formula; symmetry; method; result
ThBi; Fm-3m; DFT-r2SCAN; "ρph(300 K) along the best-conducting direction (r2SCAN) 32.11 μΩ·cm; resistivity ratio of the least conductive to the most conductive direction at the r2SCAN level 1; phonon-limited resistivity at 77 K from the Ziman formula (r2SCAN) 7.37 μΩ·cm; phonon-limited temperature coefficient of resistivity α (r2SCAN, 300 K) 0.34 % per K; Drude relaxation time at 300 K (r2SCAN) 7.3 fs; r2SCAN plasma frequency 4.55 eV"
tetragonal Y4AsSe3; I4/mmm; DFT-r2SCAN; "ρph(300 K) along the best-conducting direction (r2SCAN) 22.91 μΩ·cm; phonon-limited resistivity–density product at 300 K 151.3 μΩ cm g/cm³"
tetragonal intermetallic Ti4RhAg; P4/mmm; DFT-r2SCAN; ρph(300 K) along the best-conducting direction (r2SCAN) 20.40 μΩ·cm
Th3IrGa2Al3; P-62m; DFT-r2SCAN; "ρph(300 K) along the best-conducting direction (r2SCAN) 35.11 μΩ·cm; resistivity ratio of the least conductive to the most conductive direction at the r2SCAN level 1.55; phonon-limited resistivity at 77 K from the Ziman formula (r2SCAN) 7.85 μΩ·cm; phonon-limited temperature coefficient of resistivity α (r2SCAN, 300 K) 0.36 % per K; Drude relaxation time at 300 K 13.8 fs; r2SCAN plasma frequency 2.78 eV"
trigonal intermetallic Pd3Cu2Zn; P-3m1; DFT-r2SCAN; "ρph(300 K) along the best-conducting direction (r2SCAN) 2.68 μΩ·cm; resistivity ratio of the least conductive to the most conductive direction at the r2SCAN level 1.08; phonon-limited resistivity at 77 K from the Ziman formula (r2SCAN) 0.48 μΩ·cm; phonon-limited temperature coefficient of resistivity α (r2SCAN, 300 K) 0.357 % per K; Drude relaxation time at 300 K (r2SCAN) 57.1 fs; r2SCAN plasma frequency 5.51 eV"
cubic thorium selenide (ThSe); Pm-3m; DFT-r2SCAN; "ρph(300 K) along the best-conducting direction (r2SCAN) 5.75 μΩ·cm; resistivity ratio of the least conductive to the most conductive direction at the r2SCAN level 1; phonon-limited resistivity at 77 K from the Ziman formula (r2SCAN) 1.03 μΩ·cm; phonon-limited temperature coefficient of resistivity α (r2SCAN, 300 K) 0.35 % per K; Drude relaxation time at 300 K 35.7 fs; r2SCAN plasma frequency 4.88 eV"
cubic scandium rhodium boride (ScRh3B); Pm-3m; DFT-r2SCAN; "ρph(300 K) along the best-conducting direction (r2SCAN) 27.82 μΩ·cm; resistivity ratio of the least conductive to the most conductive direction at the r2SCAN level 1; phonon-limited resistivity at 77 K from the Ziman formula (r2SCAN) 4.50 μΩ·cm; phonon-limited (1/ρ)(dρ/dT) at T = 300 K 0.37 % per K; Drude relaxation time at 300 K (r2SCAN) 12.7 fs; r2SCAN plasma frequency 3.72 eV"
CrB-type CaSi; -; DFT-r2SCAN; "ρph(300 K) along the best-conducting direction (r2SCAN) 23.69 μΩ·cm; resistivity ratio of the least conductive to the most conductive direction at the r2SCAN level 2.89; phonon-limited resistivity at 77 K from the Ziman formula (r2SCAN) 3.75 μΩ·cm; phonon-limited temperature coefficient of resistivity α (r2SCAN, 300 K) 0.39 % per K; Drude relaxation time at 300 K (r2SCAN) 18.1 fs; r2SCAN plasma frequency 2.71 eV"
orthorhombic intermetallic CaNiCu2Zn2; Amm2; DFT-r2SCAN; "ρph(300 K) along the best-conducting direction (r2SCAN) 6.69 μΩ·cm; resistivity ratio of the least conductive to the most conductive direction at the r2SCAN level 2.38; phonon-limited resistivity at 77 K from the Ziman formula (r2SCAN) 1.80 μΩ·cm; phonon-limited temperature coefficient of resistivity α (r2SCAN, 300 K) 0.357 % per K; Drude relaxation time at 300 K 13.8 fs; r2SCAN plasma frequency 5.78 eV"
tetragonal intermetallic RuOsAu3Al3; P4mm; DFT-r2SCAN; "ρph(300 K) along the best-conducting direction (r2SCAN) 7.77 μΩ·cm; resistivity ratio of the least conductive to the most conductive direction at the r2SCAN level 3.97; phonon-limited resistivity at 77 K from the Ziman formula (r2SCAN) 1.95 μΩ·cm; phonon-limited temperature coefficient of resistivity α (r2SCAN, 300 K) 0.358 % per K; Drude relaxation time at 300 K (r2SCAN) 16.0 fs; r2SCAN plasma frequency 5.44 eV"
hexagonal dysprosium iridium boride (DyIr3B2); P6/mmm; DFT-r2SCAN; "ρph(300 K) along the best-conducting direction (r2SCAN) 29.50 μΩ·cm; resistivity ratio of the least conductive to the most conductive direction at the r2SCAN level 2.66; phonon-limited resistivity at 77 K from the Ziman formula (r2SCAN) 10.58 μΩ·cm; phonon-limited temperature coefficient of resistivity α (r2SCAN, 300 K) 0.356 % per K; Drude relaxation time at 300 K (r2SCAN) 5.0 fs; r2SCAN plasma frequency 4.42 eV"
cubic thorium silicide (ThSi); Fm-3m; DFT-r2SCAN; "ρph(300 K) along the best-conducting direction (r2SCAN) 31.18 μΩ·cm; resistivity ratio of the least conductive to the most conductive direction at the r2SCAN level 1; phonon-limited resistivity at 77 K from the Ziman formula (r2SCAN) 3.86 μΩ·cm; phonon-limited temperature coefficient of resistivity α (r2SCAN, 300 K) 0.382 % per K; Drude relaxation time at 300 K (r2SCAN) 53.8 fs; r2SCAN plasma frequency 1.71 eV"
B2 LuCd; -; DFT-r2SCAN; ρph(300 K) along the best-conducting direction (r2SCAN) 15.65 μΩ·cm
hexagonal Ti2B2C; P6_3/mmc; DFT-r2SCAN; "ρph(300 K) along the best-conducting direction (r2SCAN) 7.45 μΩ·cm; resistivity ratio of the least conductive to the most conductive direction at the r2SCAN level 1.33; phonon-limited resistivity at 77 K from the Ziman formula (r2SCAN) 0.24 μΩ·cm; phonon-limited temperature coefficient of resistivity α (r2SCAN, 300 K) 0.554 % per K; Drude relaxation time at 300 K (r2SCAN) 49.7 fs; r2SCAN plasma frequency 3.32 eV"
cubic intermetallic MgZrIr2; Fm-3m; DFT-r2SCAN; "ρph(300 K) along the best-conducting direction (r2SCAN) 7.16 μΩ·cm; resistivity ratio of the least conductive to the most conductive direction at the r2SCAN level 1; phonon-limited resistivity at 77 K from the Ziman formula (r2SCAN) 1.22 μΩ·cm; phonon-limited temperature coefficient of resistivity α (r2SCAN, 300 K) 0.359 % per K; Drude relaxation time at 300 K (r2SCAN) 153.4 fs; r2SCAN plasma frequency 2.11 eV"
tetragonal rubidium iridium phosphide (RbIr2P2); I4/mmm; DFT-r2SCAN; "ρph(300 K) along the best-conducting direction (r2SCAN) 15.64 μΩ·cm; resistivity ratio of the least conductive to the most conductive direction at the r2SCAN level 10.71; phonon-limited resistivity at 77 K from the Ziman formula (r2SCAN) 3.11 μΩ·cm; phonon-limited temperature coefficient of resistivity α (r2SCAN, 300 K) 0.385 % per K; Drude relaxation time at 300 K 18.2 fs; r2SCAN plasma frequency 3.47 eV"
La2Ni2I; Ama2; DFT-r2SCAN; "ρph(300 K) along the best-conducting direction (r2SCAN) 98.28 μΩ·cm; resistivity ratio of the least conductive to the most conductive direction at the r2SCAN level 11.02; phonon-limited resistivity at 77 K from the Ziman formula (r2SCAN) 31.16 μΩ·cm; phonon-limited temperature coefficient of resistivity α (r2SCAN, 300 K) 0.347 % per K; Drude relaxation time at 300 K (r2SCAN) 9.9 fs; r2SCAN plasma frequency 1.79 eV"
orthorhombic lanthanum platinum germanide (LaPtGe2); Cmcm; DFT-r2SCAN; ρph(300 K) along the best-conducting direction (r2SCAN) 22.32 μΩ·cm
hexagonal potassium copper sulfide (K2Cu3S3); P-62m; DFT-r2SCAN; "ρph(300 K) along the best-conducting direction (r2SCAN) 19.18 μΩ·cm; resistivity ratio of the least conductive to the most conductive direction at the r2SCAN level 944.37; phonon-limited resistivity at 77 K from the Ziman formula (r2SCAN) 4.60 μΩ·cm; phonon-limited (1/ρ)(dρ/dT) at T = 300 K 0.38 % per K; Drude relaxation time at 300 K (r2SCAN) 19.8 fs; r2SCAN plasma frequency 2.93 eV"
MgCu2-type BaPd2; -; DFT-r2SCAN; "ρph(300 K) along the best-conducting direction (r2SCAN) 37.21 μΩ·cm; resistivity ratio of the least conductive to the most conductive direction at the r2SCAN level 1; phonon-limited resistivity at 77 K from the Ziman formula (r2SCAN) 8.20 μΩ·cm; phonon-limited temperature coefficient of resistivity α (r2SCAN, 300 K) 0.34 % per K; Drude relaxation time at 300 K (r2SCAN) 33.4 fs; r2SCAN plasma frequency 1.98 eV"
orthorhombic lanthanum rhodium carbide (LaRhC2); Amm2; DFT-r2SCAN; "ρph(300 K) along the best-conducting direction (r2SCAN) 73.09 μΩ·cm; resistivity ratio of the least conductive to the most conductive direction at the r2SCAN level 1.58; phonon-limited resistivity at 77 K from the Ziman formula (r2SCAN) 9.58 μΩ·cm; phonon-limited temperature coefficient of resistivity α (r2SCAN, 300 K) 0.418 % per K; Drude relaxation time at 300 K (r2SCAN) 23.9 fs; r2SCAN plasma frequency 1.54 eV"
hexagonal intermetallic LaGaAl; P-6m2; DFT-r2SCAN; "ρph(300 K) along the best-conducting direction (r2SCAN) 35.95 μΩ·cm; resistivity ratio of the least conductive to the most conductive direction at the r2SCAN level 1.81; resistivity due to phonon scattering at 77 K, calculated with Ziman's formula 7.72 μΩ·cm; phonon-limited temperature coefficient of resistivity α (r2SCAN, 300 K) 0.354 % per K; Drude relaxation time at 300 K (r2SCAN) 8.1 fs; r2SCAN plasma frequency 3.78 eV"
Ti2GaN MAX phase; -; DFT-r2SCAN; "ρph(300 K) along the best-conducting direction (r2SCAN) 21.00 μΩ·cm; resistivity ratio of the least conductive to the most conductive direction at the r2SCAN level 1.15; resistivity due to phonon scattering at 77 K, calculated with Ziman's formula 2.10 μΩ·cm; phonon-limited temperature coefficient of resistivity α (r2SCAN, 300 K) 0.42 % per K; Drude relaxation time at 300 K (r2SCAN) 15.7 fs; r2SCAN plasma frequency 3.77 eV"
Ni3InSnS2; R-3m; DFT-r2SCAN; "ρph(300 K) along the best-conducting direction (r2SCAN) 18.47 μΩ·cm; resistivity ratio of the least conductive to the most conductive direction at the r2SCAN level 3.12; phonon-limited resistivity at 77 K from the Ziman formula (r2SCAN) 3.84 μΩ·cm; phonon-limited temperature coefficient of resistivity α (r2SCAN, 300 K) 0.37 % per K; Drude relaxation time at 300 K 14.0 fs; r2SCAN plasma frequency 3.82 eV"
LiTi3Al4; P4/mmm; DFT-r2SCAN; "ρph(300 K) along the best-conducting direction (r2SCAN) 18.12 μΩ·cm; resistivity ratio of the least conductive to the most conductive direction at the r2SCAN level 1.94; phonon-limited resistivity at 77 K from the Ziman formula (r2SCAN) 2.34 μΩ·cm; phonon-limited temperature coefficient of resistivity α (r2SCAN, 300 K) 0.392 % per K; Drude relaxation time at 300 K (r2SCAN) 11.7 fs; r2SCAN plasma frequency 4.39 eV"
tetragonal intermetallic Th2Hg; I4/mcm; DFT-r2SCAN; ρph(300 K) along the best-conducting direction (r2SCAN) 34.51 μΩ·cm
tetragonal intermetallic Mg2Rh3Al2; I4/mmm; DFT-r2SCAN; "ρph(300 K) along the best-conducting direction (r2SCAN) 2.97 μΩ·cm; resistivity ratio of the least conductive to the most conductive direction at the r2SCAN level 1.21; phonon-limited resistivity at 77 K from the Ziman formula (r2SCAN) 0.33 μΩ·cm; phonon-limited temperature coefficient of resistivity α (r2SCAN, 300 K) 0.40 % per K; Drude relaxation time at 300 K 70.0 fs; r2SCAN plasma frequency 4.71 eV"
rhombohedral Ti2CN; R-3m; DFT-r2SCAN; "ρph(300 K) along the best-conducting direction (r2SCAN) 12.73 μΩ·cm; resistivity ratio of the least conductive to the most conductive direction at the r2SCAN level 1.06; phonon-limited resistivity at 77 K from the Ziman formula (r2SCAN) 0.59 μΩ·cm; phonon-limited (1/ρ)(dρ/dT) at T = 300 K 0.50 % per K; Drude relaxation time at 300 K (r2SCAN) 9.4 fs; r2SCAN plasma frequency 6.33 eV"
cubic intermetallic YRh2; Fd-3m; DFT-r2SCAN; "ρph(300 K) along the best-conducting direction (r2SCAN) 24.65 μΩ·cm; resistivity ratio of the least conductive to the most conductive direction at the r2SCAN level 1; phonon-limited resistivity at 77 K from the Ziman formula (r2SCAN) 4.22 μΩ·cm; phonon-limited temperature coefficient of resistivity α (r2SCAN, 300 K) 0.355 % per K; Drude relaxation time at 300 K 14.4 fs; r2SCAN plasma frequency 3.71 eV"
cubic intermetallic LiPt2Zn; Fm-3m; DFT-r2SCAN; "ρph(300 K) along the best-conducting direction (r2SCAN) 4.23 μΩ·cm; resistivity ratio of the least conductive to the most conductive direction at the r2SCAN level 1; phonon-limited resistivity at 77 K from the Ziman formula (r2SCAN) 0.82 μΩ·cm; phonon-limited temperature coefficient of resistivity α (r2SCAN, 300 K) 0.36 % per K; Drude relaxation time at 300 K 24.1 fs; r2SCAN plasma frequency 6.94 eV"
tetragonal thorium titanium nitride (Th3Ti2N6); I4/mmm; DFT-r2SCAN; "ρph(300 K) along the best-conducting direction (r2SCAN) 80.85 μΩ·cm; resistivity ratio of the least conductive to the most conductive direction at the r2SCAN level 13.02; phonon-limited resistivity at 77 K from the Ziman formula (r2SCAN) 18.50 μΩ·cm; phonon-limited temperature coefficient of resistivity α (r2SCAN, 300 K) 0.379 % per K; Drude relaxation time at 300 K (r2SCAN) 6.2 fs; r2SCAN plasma frequency 2.60 eV"
cubic scandium iridium antimonide (ScIrSb); F-43m; DFT-r2SCAN; "ρph(300 K) along the best-conducting direction (r2SCAN) 28.81 μΩ·cm; resistivity ratio of the least conductive to the most conductive direction at the r2SCAN level 1; phonon-limited resistivity at 77 K from the Ziman formula (r2SCAN) 4.80 μΩ·cm; phonon-limited temperature coefficient of resistivity α (r2SCAN, 300 K) 0.36 % per K; Drude relaxation time at 300 K (r2SCAN) 8.5 fs; r2SCAN plasma frequency 4.46 eV"